First-principles data

elementary step CH₃CH₂OH* ⟶ CH₃CHOH* + H* on a Ru(0001) surface precovered with 1,5-cyclooctadiene at 1.3 nm⁻², 1.59 nm² cell, cod: 1,5-cyclooctadiene; RPBE//rev-vdW-DF2; reverse barrier referenced to the products adsorbed separately 0.78 eV
Langmuir–Hinshelwood step NH₃* + I* → NH₂* + HI* on the (321) surface of Mo precovered with 6.3 I per nm², lateral cell area: 1.11 nm²; r2SCAN+rVV10//rev-vdW-DF2 (remark: the same calculation in rev-vdW-DF2 missed its lab check on clean surfaces' barriers; an adsorbed state may be short-lived); reverse barrier referenced to the products adsorbed separately 0.80 eV